Formula	System	Method	Remark	Initial-state O 1s binding-energy shift (relative to its element's mean in the defect-free film) [eV]	Initial-state O 1s binding-energy shift (relative to the same atom without the defect) [eV]
low-density amorphous InGaZnO₄ (5.24 g/cm³)	O atom (bonded to 1 In, 1 Ga and 1 Zn; 3.73 Å from the defect) at an O vacancy (charge +2; the missing O was bonded to 2 Ga and 1 Zn; nearest metals Ga at 2.2 Å, Zn at 2.3 Å, Ga at 2.6 Å, Zn at 3.0 Å and Ga at 3.3 Å)	r2SCAN meta-GGA	not checked against measurements; a learned potential made the glass; the structure isn't a minimum in HSE06; includes a lasting rearrangement of the glass; without the cell's charged background, about 0.2 eV higher per unit of positive charge; with the core hole its sign may differ	-0.03	-0.06